Simulation summary

[AMSET (on r2SCAN+U's bands)] Pb2TiO6 (P42/mnm), wavelength: 450, thickness: 1000, diameter: 30, bias: 2, gap: HSE06, bands: semilocal: mobility of electrons in the photodiode = 215.2 cm²/(V s), mobility of holes in the photodiode = 13.6 cm²/(V s)